Calculated properties

DFT-HSE06 gives InAl₃As₂SbP [#6] (at the lattice parameters of InGa₃As₂SbP) a calculated lowest direct band-gap energy E_dir of 1.235 eV.